a peroxide center from intrinsic hole trapping (q = +2) in amorphous indium-gallium-zinc oxide with a metal atom ratio of 5:1:3 was studied in DD-PBE0 (remark: a learned potential made the glass; not checked against measurements, and a related check on crystals missed), where its standard deviation over sites at the top of the valence band of the transition level (+2/0) equals 0.13 eV and its standard deviation over sites at the top of the valence band of the transition level above valence band (+2/0) equals 0.16 eV.
Within DD-PBE0, a peroxide defect formed by hole self-trapping (charge state +2) in a-InGaZnO<sub>4</sub> (remark: a learned potential made the glass; not checked against measurements, and a related check on crystals missed) is found to have a standard deviation over sites at the top of the valence band of the transition level (+2/0) of 0.17 eV and a standard deviation over sites at the top of the valence band of the transition level above valence band (+2/0) of 0.17 eV.
amorphous indium gallium oxide (In:Ga = 1:2) with self-trapped holes forming a peroxide defect of charge +2 was studied in DFT-HSE06 (remark: a learned potential made the glass; not checked against measurements, and a related check on crystals missed), where its standard deviation over sites at the top of the valence band of the transition level (+2/0) equals 0.20 eV and its standard deviation over sites at the top of the valence band of the transition level above valence band (+2/0) equals 0.14 eV.
Within DFT-r2SCAN, self-trapped holes (a peroxide at charge +2) in amorphous In-Ga-Zn oxide (In:Ga:Zn = 1:3:6) (remark: a learned potential made the glass; not checked against measurements, and a related check on crystals missed) is found to have a standard deviation over sites at the top of the valence band of the transition level (+2/0) of 0.21 eV and a standard deviation over sites at the top of the valence band of the transition level above valence band (+2/0) of 0.25 eV.